Computed values

rhombohedral Cd₂Hg₆SeSTe₆ (R3m) by DFT (PBEsol) => mixing enthalpy with respect to R3m CdHg₃SeTe₃ and R3m CdHg₃STe₃ 0.657 meV per atom